DFT results

With PBE0-D3(BJ)/SMD//B3LYP-D4, we obtain for the aqueous cleavage of the Si-Ge bond of Si(GeH3)F2-GeH3 (a cluster model of SiGe) by F⁻ (3 further explicit waters, etchant at 1 mol/L, associative path) (remark: this method missed its lab check; no saddle was found, so a constrained structure stands in for it) a ΔG_TS1 relative to the sum of the isolated reactants (Si–F bond making, T = 25 °C) of 34.1 kJ mol⁻¹.
With ωB97M-V/C-PCM//B3LYP-D4, we obtain for W–O bond cleavage in WO₂(OH)-OWO₂OH (WO₃ cluster model) by two HF molecules in aqueous solution (3 further explicit waters, etchant at 1 mol/L, its parts already together, a path on which the metal first binds the new group) (remark: this method missed its lab check; in ωB97M-V/SMD it lies below a neighboring minimum, so is no barrier from that side; includes the metal's uptake of water; the metal may hold too few waters; forms with a further bridge, which can be much lower, were left out) a ΔG_TS1 relative to the sum of the isolated reactants (W–F bond making, T = 25 °C) of -6.0 kJ mol⁻¹.
With PBE0-D3(BJ)/SMD//B3LYP-D4, we obtain for the oxidative attack of H₂O₂ in water on the Si–Si bond of SiF₂-Si at a (100)-type edge of the hydrogen-terminated Si10 cage model of silicon (3 further explicit waters, etchant at 1 mol/L, multistep oxidation) (remark: this method missed its lab check; in ωB97M-V/SMD it lies below a neighboring minimum, so is no barrier from that side) a free energy of TS1 (Si–O formation with H transfer) relative to the isolated reactants at 25 °C of 38.1 kJ mol⁻¹.
With LC-ωPBE-D3(BJ)/SMD//B3LYP-D4, we obtain for the aqueous reaction in which the HO₂⁻ anion oxidizes the germanium–silicon bond of the SiGe model cluster GeF₃-SiH₃ (3 further explicit waters, etchant at 1 mol/L, multistep oxidation) (remark: this method missed its lab check; no saddle was found, so a constrained structure stands in for it; in ωB97M-V/SMD it lies below a neighboring minimum, so is no barrier from that side) a Gibbs energy of the first transition state relative to the separated reactants (Si-O forms and Ge-Si breaks, 25 °C) of 11.1 kJ/mol.
Calculations on the aqueous cleavage of the Hf-O bond of Hf(OH)2F-OHf(OH)3 (a cluster model of HfO2) by H2O2 (keeping its O-O bond) (3 further explicit waters, etchant at 1 mol/L, a path on which the metal first binds the new group) with ωB97M-V/SMD//B3LYP-D4 (remark: this method missed its lab check; no saddle was found, so a constrained structure stands in for it; includes the metal's uptake of water; the metal may hold too few waters; forms with a further bridge, which can be much lower, were left out) yield a ΔG_TS1 relative to the sum of the isolated reactants (Hf–O bond making, T = 25 °C) of -48.9 kJ mol⁻¹.
With ωB97M-V/C-PCM//B3LYP-D4, we obtain for SiGe oxide etching by HF₂⁻(aq) (cluster SiF₃-OGe(OH)₃, Si-O bond broken) (3 further explicit waters, etchant at 1 mol/L, associative path) (remark: this method missed its lab check; no saddle was found, so a constrained structure stands in for it) a ΔG_TS1 relative to the sum of the isolated reactants (Si–F bond making, T = 25 °C) of 12.7 kJ mol⁻¹.
Calculations on the cleavage of the Si–Sn bond by aqueous F⁻ in the SiF₃-SnH₃ cluster model of SiGeSn (3 further explicit waters, etchant at 1 mol/L, associative path) with r2SCAN-D4/SMD//B3LYP-D4 (remark: this method missed its lab check; no saddle was found, so a constrained structure stands in for it) yield a ΔG_TS1 relative to the sum of the isolated reactants (Si–F bond making, T = 25 °C) of 26.3 kJ mol⁻¹.
With ωB97M-V/SMD//B3LYP-D4, we obtain for aqueous Si-O scission with H₂O₂ as the etching species (no O-O cleavage, Si(OSiH₃)₂(OH)-OSiH₃ cluster for SiO₂) (3 further explicit waters, etchant at 1 mol/L, associative path) (remark: this method missed its lab check; in ωB97M-V/SMD it lies below a neighboring minimum, so is no barrier from that side) a free energy of TS1 (Si–O formation with H transfer) relative to the isolated reactants at 25 °C of 73.6 kJ mol⁻¹.
With r2SCAN-D4/SMD//B3LYP-D4, we obtain for rupture of the Si–O bond of Si(OH)F₂-OSiH₃ (a molecular model of SiO₂) on attack by acetic acid in water (3 further explicit waters, etchant at 1 mol/L, associative path) (remark: this method missed its lab check; in ωB97M-V/SMD it lies below a neighboring minimum, so is no barrier from that side) a ΔG_TS1 relative to the sum of the isolated reactants (Si–O bond making, T = 25 °C) of 31.2 kJ mol⁻¹.
With LC-ωPBE-D3(BJ)/SMD//B3LYP-D4, we obtain for the aqueous oxidation of the Si-C bond of Si(OH)3-CH2SiH3 (a cluster model of SiC or SiCO) by H2O2 (3 further explicit waters, etchant at 1 mol/L, multistep oxidation) (remark: this method missed its lab check; in ωB97M-V/SMD it lies below a neighboring minimum, so is no barrier from that side) a first transition-state Gibbs energy referenced to infinitely separated reactants (silicon–oxygen bond formation and 2 hydrogen transfers, 25 °C) of 94.2 kJ mol⁻¹.
Calculations on Ge–H bond oxidation in GeH(GeH₃)F-H (germanium cluster model) by aqueous peracetic acid (PAA) (3 further explicit waters, etchant at 1 mol/L, multistep oxidation) with PBE0-D3(BJ)/SMD//B3LYP-D4 (remark: this method missed its lab check; no saddle was found, so a constrained structure stands in for it) yield a ΔG_TS1 relative to the sum of the isolated reactants (Ge–O bond making, T = 25 °C) of 32.4 kJ mol⁻¹.
With ωB97M-V/SMD//B3LYP-D4, we obtain for the aqueous cleavage of the Hf-N bond of Hf(NH2)3-NHHf(NH2)3 (a cluster model of a nitrogen-rich nitride of Hf) by HF2⁻ (3 further explicit waters, etchant at 1 mol/L, a path on which the metal first binds the new group) (remark: this method missed its lab check; in ωB97M-V/SMD it lies below a neighboring minimum, so is no barrier from that side; includes the metal's uptake of water; the metal may hold too few waters; forms with a further bridge, which can be much lower, were left out) a ΔG_TS1 relative to the sum of the isolated reactants (Hf–F bond making, T = 25 °C) of -319.8 kJ mol⁻¹.